Calculated properties

We ran RPBE ΔSCF on r2SCAN+rVV10 geometries on a surface Ir atom (bonded to 9 Ir, and to F of the adsorbate; 1.2 Å below the adsorbate-free surface's top heavy atom; one of 3 alike) beside reacted NF3 (split into NO (with O from the slab, with no bond to the surface) and 3 × F (on Ir)) on Ir(111)-(2×2) with 0.25 ML of O in fcc sites (adsorbate coverage of 0.98 per nm²) (remark: its lab check passed, but had no case like this; other products may be lower) and found that its Fermi-referenced Ir 4f7/2 XPS binding energy calibrated to a single measured peak is 60.84 eV and its Ir 4f7/2 chemical shift referenced to the substrate's own Ir 4f7/2 line is 0.03 eV.